Computed values

Formula  Symmetry  System  Method  Remark  Result
WMoSe2Te2  #187  (0001) in-plane biaxial strain of +1.5%  r²SCAN+D3(BJ)  -  strain perpendicular to the (0001) plane -0.676 %
AuInCl4  #12  -  PBEsol+D3(BJ)  doubtful: it includes the strain energy of another functional's geometry  enthalpy of formation -0.74 eV per atom